Calculated properties

InBN2 (P-4m2), -1% biaxial strain in the (001) plane / PET-OMat-S (machine-learned potential) / volume: 10.1 Å³ per atom